First-principles data

Calculations on Bi₃Au₄Na₂Rb₆Sb [Cm, monoclinic] with PET-OMat-S+D3(BJ) (machine-learned potential) yield an isotropic aggregate VS of 1.021 km/s and a ΘD (elastic) of 104.7 K.
With DFT (r2SCAN), we obtain for Al₂Zr₂Sc₄SiC [I4/mmm, tetragonal] an isotropic aggregate VS of 4.093 km/s and a ΘD (elastic) of 489.2 K.